Calculated properties

crystal & case & functional & remark & isotropic ¹⁷O hyperfine coupling [MHz] & principal ¹⁷O hyperfine value (smallest in size) [MHz] & principal ¹⁷O hyperfine value (middle in size) [MHz] & principal ¹⁷O hyperfine value (largest in size) [MHz] \\
\hline
amorphous InGaZnO4 of low density (5.53 g/cm³) & O atom (neighbours Zn at 2.04 Å (which has 4 O), In at 2.17 Å (5 O), In at 2.22 Å (5 O), In at 2.30 Å (4 O); 2.48 Å from the defect) at an O vacancy (charge +1; the missing O was bonded to 3 In; nearest metals In at 2.1 Å, In at 2.3 Å, In at 2.4 Å, Ga at 3.6 Å and Zn at 3.7 Å) & HSE06 on r²SCAN geometries & not checked against measurements; a learned potential made the glass; this form is never the stable one in HSE06 & -105 & -93.0 & -93.0 & -131 \\